Simulation summary

Compound	Case	Method	Metastable transition level ε(0/-) measured from the VBM [eV]	Metastable transition level ε(0/-) measured down from the CBM [eV]
monoclinic hafnium dioxide	calcium-lithium pair (Ca_Hf–Li_i)	HSE06	0.64	5.05